Computed values

When Nb₅Ni₄As₄ (space group No. 87) is calculated with DFT (r2SCAN), the niobium 4d occupation number per atom is 4.4, the barycentre of the filled part of the Nb 4d band referenced to the Fermi energy is -2.83 eV, the nickel 3d occupation number per atom is 8.9, the barycentre of the filled part of the Ni 3d band referenced to the Fermi energy is -2.09 eV, the arsenic 4s occupation number per atom is 1.4 and the barycentre of the filled part of the As 4s band referenced to the Fermi energy is -12.96 eV.

When RbMgGaF₆ (space group No. 74) is calculated with DFT (r2SCAN), the n-type DOS effective mass is 0.55 m0, the effective DOS Nc (T = 300 K) is 1e+19 per cm³, the energy offset of the second conduction band from the first is 3.07 eV, the hole mass is 7.9 m0, the hole DOS mass mdh is 12 m0 and the valence-band effective DOS at 300 K is 1e+21 per cm³.

We ran r2SCAN+rVV10 on Tl₂Sn₃Cl₈ (space group No. 12) and found that its average Bader volume of Tl is 33.7 Å3, its average Bader volume of Sn is 22.1 Å3 and its average Bader volume of Cl is 32.9 Å3.

When C11H9F2NO2 (space group P-1) is calculated with r2SCAN+rVV10, the C45 is 2.2 GPa, the C46 is -1.8 GPa and the C56 is -0.1 GPa.

When CaAg₂ZnIn (space group No. 44) is calculated with DFT (r2SCAN), the wavelength at the reflectance minimum is 690 nm and the reflectivity at the dip is 73 %.

When CsBeBr3 (space group C2/m) is calculated with r2SCAN+rVV10, the cesium 5p occupation number per atom is 6.0, the band center ε_5p − E_VBM of occupied Cs states is -6.38 eV, the bromine 4p occupation number per atom is 5.4 and the band center ε_4p − E_VBM of occupied Br states is -1.22 eV.

We ran r2SCAN+rVV10 shifted to the HSE06 gap on Rb₂Hg₂Te₂S (space group No. 12) and found that its index of refraction along b at a wavelength of 589 nm is 2.71, its RI (λ = 589 nm, ⊥ ab plane) is 2.83 and its refractive index along the a axis at 589 nm is 3.25.

When CsYCoS3 (space group Cmcm) is calculated with r2SCAN+rVV10, the effective electron mass in the c direction is 1.7 m0 and the effective electron mass in the a direction is 3.3 m0.